Simulation summary

crystal, symmetry, case, functional, remark, result
alpha-cristobalite SiO₂, P4₁2₁2, "Pd-on-Si substitution (Pd_Si), 1-in-8 replacement", rVV10, -, total magnetic moment per cell 2.001 μ_B; highest spin moment of any atom 0.740 μ_B
Al₅GaN₆, P3m1, "neutral N monovacancy (V_N) (site 6 of 6), periodic cell with 48 atoms", AM05, doubtful, total magnetic moment per cell 0.182 μ_B; highest spin moment of any atom 0.036 μ_B
BaCaBiBr, R-3m, "neutral Bi vacancy, 32-atom cell", r²SCAN, -, total magnetic moment per cell 1 μ_B; highest spin moment of any atom 0.053 μ_B
BiLi₆KO₆, R3̄m, "neutral Li monovacancy (V_Li), periodic cell with 28 atoms", mBJ, -, total magnetic moment per cell 1 μ_B; highest spin moment of any atom 0.235 μ_B
spinel ZnGa2O4, Fd-3m, "Nb substituting for Zn, 1 in 4", PBEsol, "doubtful: the moment doesn't fit the electron count, so bands are partly filled on this k-mesh", total magnetic moment per cell 2.125 μ_B; highest spin moment of any atom 1.065 μ_B
NbAlSr₂O₆, Fm3̄m, "Na-on-Nb substitution (Na_Nb), 1-in-4 replacement", r²SCAN, -, total magnetic moment per cell 3.999 μ_B; highest spin moment of any atom 0.380 μ_B
wurtzite ZnTe, P6₃mc, "Sc-on-Zn substitution (Sc_Zn), 1-in-18 replacement", DSH, doubtful, total magnetic moment per cell 1 μ_B
LiNbO3-type TiMgO₃, -, "Cd-on-Ti substitution (Cd_Ti), 1-in-8 replacement", r²SCAN, -, total magnetic moment per cell 2 μ_B; highest spin moment of any atom 0.315 μ_B; median optical excitation energy 1.545 eV
Ga₅InAsSb₅, P3m1, "neutral Sb monovacancy (V_Sb) (site 5 of 5), periodic cell with 36 atoms", HSE06, doubtful, total magnetic moment per cell 0.500 μ_B; highest spin moment of any atom 0.060 μ_B
Ta₂O₅, Cmmm, "Fe-on-Ta substitution (Fe_Ta), 1-in-8 replacement", PBEsol, -, total magnetic moment per cell 3 μ_B; highest spin moment of any atom 1.977 μ_B
vacancy-ordered double perovskite Cs₂TeBr₆, -, "neutral Cs monovacancy (V_Cs), periodic cell with 36 atoms", r²SCAN+D4, "doubtful: the moment doesn't fit the electron count, so bands are partly filled on this k-mesh", total magnetic moment per cell 0.826 μ_B; highest spin moment of any atom 0.029 μ_B
K₃GeSe₃, C2/m, "Ga-on-Ge substitution (Ga_Ge), 1-in-4 replacement", r²SCAN+rVV10, doubtful, total magnetic moment per cell 0.500 μ_B; highest spin moment of any atom 0.063 μ_B
Mo₂SSe₂Te, P6̄m2, "neutral Mo on the Se site (Mo_Se) (site 1 of 2), periodic cell with 36 atoms", r²SCAN+rVV10, "doubtful: the moment doesn't fit the electron count, so bands are partly filled on this k-mesh", total magnetic moment per cell 1.375 μ_B; highest spin moment of any atom 1.039 μ_B
tetragonal TiPbO₃, -, "As-on-Ti substitution (As_Ti), 1-in-8 replacement", r²SCAN+rVV10, -, total magnetic moment per cell 1 μ_B; highest spin moment of any atom 0.169 μ_B
Zn₆Cd₂S₅Te₃, P3m1, "Cu-on-Zn substitution (Cu_Zn) (site 5 of 6), 1-in-18 replacement", r²SCAN+D3(BJ)-ATM, doubtful, total magnetic moment per cell 0.216 μ_B; highest spin moment of any atom 0.044 μ_B
ZrSSe, P6₃mc, "Cl-on-S substitution (Cl_S), 1-in-8 replacement", rVV10, "doubtful: the moment doesn't fit the electron count, so bands are partly filled on this k-mesh", total magnetic moment per cell 0.739 μ_B; highest spin moment of any atom 0.116 μ_B